DFT results

Compound & Space group & Method & Volume [Å³ per atom] \\
\hline
Sb$_{3}$AsTe$_{6}$ & P2$_{1}$/m, monoclinic & r²SCAN+rVV10 & 33.6 \\